1. N1 Ta1 [P-62m, hexagonal], hydrogen trapped by the tantalum vacancy, the lowest of the inequivalent Ta sites: DFT-r2SCAN (remark: not checked against measurements) log10 of the vacancy-to-host-atom ratio at which half of the hydrogen is trapped at 100 °C -18.4, log10 of the vacancy-to-host-atom ratio at which half of the hydrogen is trapped at 400 °C -10.5, log10 of the vacancy-to-host-atom ratio at which half of the hydrogen is trapped at 800 °C -6.9